At the r²SCAN+rVV10 with HSE06 band edges level, a ZrB2 (0001) (P6/mmm)/SrZn2P2 (0001) (P-3m1) Schottky contact (remark: this method failed a lab check: a barrier's change between two metals on one substrate) shows an n-type Schottky barrier height of 0.559 eV and a p-type Schottky barrier height of 0.886 eV.
At the r²SCAN+rVV10 with HSE06 band edges level, a ZnSnAs2 (110) (I-42d)/MgMoO4 (110) (C2/m) junction shows a valence band offset of ZnSnAs2 with respect to MgMoO4 of 3.28 eV and a conduction band offset of ZnSnAs2 with respect to MgMoO4 of -1.20 eV.
According to r2SCAN, ZnYGe(10-14) surface in P6_3/mmc has a γ_surf of 1.19 J m⁻².
According to r²SCAN+rVV10, Cu2MgSiSe4 (010) (Pmn2_1) deposited on MnTe (10-10) (P6_3/mmc) has a work of separation (WoS) of 0.442 J m⁻², a d_min (film–substrate) of 2.68 Å and a potential step due to the interface dipole of 0.482 eV.